Calculated properties

Within r²SCAN with spin–orbit coupling, CaMg6VO8 (P4/mmm) is found to have an orbital magnetic moment of vanadium with spins along c of -0.022 μ_B and a m_orb(V) for M ∥ a of -0.024 μ_B.

Within r2SCAN, Mg2TaN3 (Cmc21) is found to have a tantalum 5d occupation number per atom of 2.8, an occupied Ta 5d band centre relative to the VBM of -2.85 eV, a nitrogen 2p occupation number per atom of 4.6 and an occupied N 2p band centre relative to the VBM of -1.83 eV.

RbPdSe (C2/m) was studied in r²SCAN+rVV10, where its ε1 at 633 nm equals 3.2 and its absorptive part ε2 of the complex permittivity for 633 nm light equals 2.1.

Within r2SCAN, trigonal SrIn6Sn2 (P-3m1) (remark: metallic, and in good metals electrons carry most of the heat) is found to have a B/G of 3.56, a longitudinal elastic wave velocity (vl) of 2.82 km s⁻¹, a speed of sound (transverse waves) of 1.28 km s⁻¹, a Debye velocity of 1.44 km s⁻¹, a Debye temperature (ΘD) of 142 K and a lower limit of lattice thermal conductivity of 0.33 W m⁻¹ K⁻¹.

LaMg9Ga3 (C2/m) was studied in r2SCAN, where its gallium 4p occupation number per atom equals 3.3 and its occupied Ga 4p band centre relative to EF equals -2.80 eV.

Within r2SCAN, rhombohedral BiMgSc2O6 (R3) is found to have a modulus of elasticity in shear of 70.5 GPa, an E of 183 GPa, a transverse contraction ratio of 0.30, a density of 5.68 g/cm3, a bulk modulus B of 149 GPa and a universal anisotropy of 0.10.

Within r2SCAN, triclinic BaGeB2Se6 (P1) is found to have a B/G of 1.72, a longitudinal elastic wave velocity (vl) of 3.69 km s⁻¹, a speed of sound (transverse waves) of 2.11 km s⁻¹, a Debye velocity of 2.34 km s⁻¹, a Debye temperature (ΘD) of 244 K and a lower limit of lattice thermal conductivity of 0.54 W m⁻¹ K⁻¹.

Within r2SCAN, orthorhombic MnAu5Zn6 (Immm) is found to have an enthalpy of formation of -0.2 eV atom⁻¹.